r²SCAN ΔSCF predicts that the complex formed by Bi at a substitutional site and N at a substitutional site (BiSi–NSi) in diamond cubic silicon (Fd-3m, no. 227) (charge 0, atom: Si with 1 N at 1.84 Å and 3 Si at 2.34 to 2.44 Å, 1.8 Å from the defect) (remark: such values missed their lab check; one k-point can split like atoms by about 0.3 eV; the frozen core may make Si's shifts 10 to 20% too large) has a ΔBE(Si 2p) vs. defect-free bulk of 0.95 eV, an initial-state Si 2p binding-energy shift with respect to the pristine crystal of 0.88 eV and a final-state term of the Si 2p CLS (referenced to the defect-free bulk) of 0.07 eV.